First-principles data

We ran ωB97X-D3(BJ) on gaseous Ta(CF3)Cl4 (name: tetrachloro(trifluoromethyl)tantalum) and found that its Ta partial atomic charge (Hirshfeld) is 0.59 e, its Hirshfeld charge of the trifluoromethyl group is -0.18 e, its algebraically smallest Hirshfeld charge of an individual chlorine atom is -0.12 e and its maximum Hirshfeld atomic charge q_max(Cl) is -0.08 e. When gaseous Ta(O)H2⁺ (singlet, cation of: dihydridooxotantalum) is calculated with ωB97X-D3(BJ), the Ta partial atomic charge (Hirshfeld) is 1.28 e, the O partial atomic charge (Hirshfeld) is -0.22 e and the Hirshfeld (stockholder) charge of each H atom is -0.03 e. When gaseous TaCl4(NH2)⁻ (doublet, anion of: amidotetrachlorotantalum) is calculated with ωB97X-D3(BJ), the Ta partial atomic charge (Hirshfeld) is 0.42 e, the algebraically smallest Hirshfeld charge of an individual chlorine atom is -0.35 e, the maximum Hirshfeld atomic charge q_max(Cl) is -0.27 e, the Hirshfeld charge of the amido ligand is -0.17 e, the Hirshfeld ρ_s(Ta) is 0.79 and the lowest Hirshfeld spin population (N_α − N_β) on one Cl atom is 0.02. We ran ωB97X-D3(BJ) on gaseous TaCl3(NEtMe) (name: trichloro(ethylmethylamido)tantalum) and found that its Ta partial atomic charge (Hirshfeld) is 0.53 e, its algebraically smallest Hirshfeld charge of an individual chlorine atom is -0.20 e, its maximum Hirshfeld atomic charge q_max(Cl) is -0.17 e, its Hirshfeld group charge of the methylethylamido (NMeEt) ligand is 0.04 e, its Hirshfeld ρ_s(Ta) is 0.80 and its lowest Hirshfeld spin population (N_α − N_β) on one Cl atom is 0.05. When gaseous Ta(SiMe3)Cl4⁻ (doublet, anion of: tetrachloro(trimethylsilyl)tantalum) is calculated with ωB97X-D3(BJ), the Ta partial atomic charge (Hirshfeld) is 0.34 e, the Hirshfeld charge on the trimethylsilyl ligand is -0.25 e, the algebraically smallest Hirshfeld charge of an individual chlorine atom is -0.31 e, the maximum Hirshfeld atomic charge q_max(Cl) is -0.23 e, the Hirshfeld ρ_s(Ta) is 0.78 and the Hirshfeld spin population on the trimethylsilyl ligand is 0.05. When gaseous Ta(NH2)3⁻ (doublet, anion of: triamidotantalum) is calculated with ωB97X-D3(BJ) (remark: more diffuse functions might bind the anion more; the ion is at best metastable), the Ta partial atomic charge (Hirshfeld) is -0.05 e, the minimum q_Hirshfeld among the NH₂ ligands is -0.34 e, the most positive Hirshfeld partial charge on a single amido (NH₂) ligand is -0.27 e, the Hirshfeld ρ_s(Ta) is 0.99, the algebraically smallest sum of Hirshfeld atomic spin populations over one amido ligand is -0.02 and the highest amido-group spin population (Hirshfeld) is 0.02. When gaseous Ta(NtBu)(NEt2)⁻ (doublet, anion of: (tert-butylimido)(diethylamido)tantalum) is calculated with ωB97X-D3(BJ), the Ta partial atomic charge (Hirshfeld) is -0.06 e, the Hirshfeld charge on the NtBu ligand is -0.57 e, the net Hirshfeld charge on the diethylamide ligand is -0.37 e, the Hirshfeld ρ_s(Ta) is 0.98, the integrated Hirshfeld spin density on the tert-butylimido ligand is -0.01 and the NEt2 Hirshfeld spin population is 0.03. We ran ωB97X-D3(BJ) on gaseous TaF3Cl⁺ (singlet, cation of: chlorotrifluorotantalum) and found that its Ta partial atomic charge (Hirshfeld) is 1.22 e, its Hirshfeld (stockholder) charge of each F atom is -0.10 e and its Cl partial atomic charge (Hirshfeld) is 0.09 e. When gaseous TaO(OMe)3⁻ (doublet, anion of: trimethoxooxotantalum) is calculated with ωB97X-D3(BJ) (remark: the ion is at best metastable), the Ta partial atomic charge (Hirshfeld) is 0.55 e, the Hirshfeld (stockholder) charge of the terminal O directly attached to the central Ta is -0.52 e, the lowest charge on any coordinated methoxy group from Hirshfeld population analysis is -0.35 e, the highest Hirshfeld charge on a methoxy ligand is -0.34 e, the Hirshfeld ρ_s(Ta) is 0.80 and the Hirshfeld spin population of the monatomic O ligand on the central Ta is 0.02. When gaseous TaCl4(OPh)⁺ (doublet, cation of: tetrachloro(phenoxo)tantalum) is calculated with ωB97X-D3(BJ), the Ta partial atomic charge (Hirshfeld) is 0.68 e, the algebraically smallest Hirshfeld charge of an individual chlorine atom is -0.06 e, the maximum Hirshfeld atomic charge q_max(Cl) is -0.02 e, the Hirshfeld charge on the phenoxo ligand is 0.50 e, the Hirshfeld ρ_s(Ta) is 0.01 and the lowest Hirshfeld spin population (N_α − N_β) on one Cl atom is 0.00. When gaseous TaO (name: tantalum monoxide) is calculated with ωB97X-D3(BJ), the Ta partial atomic charge (Hirshfeld) is 0.37 e, the O partial atomic charge (Hirshfeld) is -0.37 e, the Hirshfeld ρ_s(Ta) is 1.02 and the Hirshfeld ρ_s(O) is -0.03. We ran ωB97X-D3(BJ) on gaseous TaF5(py)⁻ (doublet, anion of: pentafluoro(pyridine)tantalum) and found that its Ta partial atomic charge (Hirshfeld) is 0.78 e, its algebraically smallest Hirshfeld charge of an individual fluorine atom is -0.29 e, its maximum Hirshfeld atomic charge q_max(F) is -0.27 e, its Hirshfeld charge on the pyridine ligand is -0.39 e, its Hirshfeld ρ_s(Ta) is 0.11 and its per-atom F Hirshfeld spin population is 0.01. We ran ωB97X-D3(BJ) on gaseous TaO2Cl⁺ (doublet, cation of: chlorodioxotantalum) and found that its Ta partial atomic charge (Hirshfeld) is 1.24 e, its algebraically smallest Hirshfeld charge of an individual oxygen atom is -0.20 e, its maximum Hirshfeld atomic charge q_max(O) is -0.07 e, its Cl partial atomic charge (Hirshfeld) is 0.03 e, its Hirshfeld ρ_s(Ta) is -0.08 and its lowest Hirshfeld spin population (N_α − N_β) on one O atom is 0.23. We ran ωB97X-D3(BJ) on gaseous TaI⁻ (quartet, anion of: tantalum monoiodide) and found that its Ta partial atomic charge (Hirshfeld) is -0.54 e, its I partial atomic charge (Hirshfeld) is -0.47 e, its Hirshfeld ρ_s(Ta) is 2.88 and its Hirshfeld ρ_s(I) is 0.12. We ran ωB97X-D3(BJ) on gaseous TaCl(NMe2)⁺ (triplet, cation of: chloro(dimethylamido)tantalum) (remark: a ground state's spin is unsure) and found that its Ta partial atomic charge (Hirshfeld) is 0.80 e, its Cl partial atomic charge (Hirshfeld) is -0.05 e, its Hirshfeld partial charge of the N(CH3)2 ligand is 0.25 e, its Hirshfeld ρ_s(Ta) is 1.90, its Hirshfeld ρ_s(Cl) is 0.05 and its dimethylamido ligand spin population from Hirshfeld analysis is 0.05. When gaseous Ta(NMe2)⁺ (quartet, cation of: (dimethylamido)tantalum) is calculated with ωB97X-D3(BJ) (remark: a ground state's spin is unsure), the Ta partial atomic charge (Hirshfeld) is 0.79 e, the Hirshfeld partial charge of the N(CH3)2 ligand is 0.21 e, the Hirshfeld ρ_s(Ta) is 2.91 and the dimethylamido ligand spin population from Hirshfeld analysis is 0.09.